Simulation summary

Q: What does harmonic transition-state theory on optB88-vdW//rev-vdW-DF2 give for the elementary step *Al(N(CH<sub>3</sub>)<sub>2</sub>)2Cl → *Al(N(CH<sub>3</sub>)<sub>2</sub>)2 + *Cl over the Al-terminated NiAl (100) facet (remark: the same calculation in rev-vdW-DF2 missed its lab check on barriers)?
A: The log10 of the forward rate constant in s⁻¹ (200 °C) is 6.6, the log10 of the forward rate constant in s⁻¹ (300 °C) is 8.0, the log10 of the forward rate constant in s⁻¹ (400 °C) is 9.0, the log10 of the backward rate constant in s⁻¹ (300 °C, per site at unit coverages) is 9.9 and the log10 of the reaction probability per collision from the gas (300 °C) is 0.0.

Task: estimate the harmonic transition-state theory on RPBE//rev-vdW-DF2 result for the reaction Rh(CH2CHCH2)(CO)2* → Rh(CH2CHCH2)(CO)* + CO* on Si-terminated MnP-type RhSi(011) (axes b < a < c) precovered with 7.6 Cl per nm² (1.58 nm² cell) (remark: the layer rearranges into a higher form than its reference, and a lower one may exist; may be too fast, as any rise to the separated fragments isn't counted; the reactant is unbound in this method, so this means little).
Answer: log10 of the forward rate constant in s⁻¹ (200 °C) 13.0, log10 of the forward rate constant in s⁻¹ (300 °C) 13.1 and log10 of the forward rate constant in s⁻¹ (400 °C) 13.1

Task: estimate the harmonic transition-state theory on rev-vdW-DF2 result for the reaction TiCpCl3* → Ti(cyclo[CCHCHCHCH])Cl3* + H* on Al-terminated Al3Ti(110) precovered with 2.9 CH3CH(CH2)CH3 per nm² (slab area 1.4 × 10⁻¹⁴ cm² per cell) (remark: this method missed its lab check on clean surfaces' barriers; the program warned about an electronic state; the layer rearranges into a higher form than its reference, and a lower one may exist; the search may have missed a lower arrangement of the layer; may be too fast, as any rise to the separated fragments isn't counted).
Answer: log10 of the forward rate constant in s⁻¹ (200 °C) 1.9, log10 of the forward rate constant in s⁻¹ (300 °C) 3.7 and log10 of the forward rate constant in s⁻¹ (400 °C) 4.9

Task: estimate the harmonic transition-state theory on optB88-vdW//rev-vdW-DF2 result for MoOCl<sub>4</sub>* → MoCl<sub>4</sub>* + O* on I-precovered, Si-terminated tetragonal MoSi<sub>2</sub>(112) (5.6 I/nm²) (slab area 1.24 × 10⁻¹⁴ cm² per cell) (remark: the same calculation in rev-vdW-DF2 missed its lab check on clean surfaces' barriers; the surface itself rearranges; the layer rearranges into a higher form than its reference, and a lower one may exist; the barrier may be too high, as the path starts above the reactants' lowest state; the search may have missed a lower arrangement of the layer; may be too fast, as any rise to the separated fragments isn't counted).
Answer: log10 of the forward rate constant in s⁻¹ (200 °C) -5.2, log10 of the forward rate constant in s⁻¹ (300 °C) -2.1 and log10 of the forward rate constant in s⁻¹ (400 °C) 0.0